Computed values

formula  space group  case  theory  remark  phonon frequency below which 50% of the heat is carried for a grain size of 100 nm [cm⁻¹]  phonon frequency below which 90% of the heat is carried for a grain size of 100 nm [cm⁻¹]
ordered Ga0.5Al0.5O  R-3m  for T = 300 K  r²SCAN  These force constants put the top of the spectrum at 736 cm⁻¹, where frozen waves give 822, so the fit is doubtful  250  491
K2MgSnTe4  I-42m  for T = 300 K  r²SCAN+rVV10  -  37  92
ordered W0.75Mo0.25Te0.5Se1.5  P-6m2  for T = 300 K  r²SCAN+rVV10  -  78  121
TlHoSe2  R-3m  for T = 600 K  r²SCAN+rVV10  -  51  146